1. ZrCuGe2 (P4/nmm): r2SCAN mean linear CTE at 300 K 11.1 ppm/°C, mean coefficient of linear thermal expansion from 300 to 1000 K 11.6 ppm/°C, fully quasi-harmonic thermal expansion coefficient at 300 K 11.8 ppm/°C, Grüneisen parameter γ at 300 K 1.72, thermal pressure coefficient at 300 K 4.1 MPa/K, zero-point volume expansion 0.42 % of volume
2. α-calcium: r2SCAN mean linear CTE at 300 K 18.8 ppm/°C, fully quasi-harmonic thermal expansion coefficient at 300 K 20.0 ppm/°C, electronic component α_e of the coefficient of thermal expansion 0.1 ppm/°C, Grüneisen parameter γ at 300 K 1.04, thermal pressure coefficient at 300 K 1.0 MPa/K, zero-point volume expansion 0.51 % of volume; vs lab value: linear thermal expansion coefficient 22.3 10⁻⁶/K (α, fcc, 273 to 673 K, average over range), Grüneisen parameter 1.1
3. TiTaO4 (I4_1md): r2SCAN+U mean linear CTE at 300 K 3.4 ppm/°C, mean coefficient of linear thermal expansion from 300 to 1000 K 4.5 ppm/°C, fully quasi-harmonic thermal expansion coefficient at 300 K 3.4 ppm/°C, Grüneisen parameter γ at 300 K 0.81, thermal pressure coefficient at 300 K 2.2 MPa/K, zero-point volume expansion 0.51 % of volume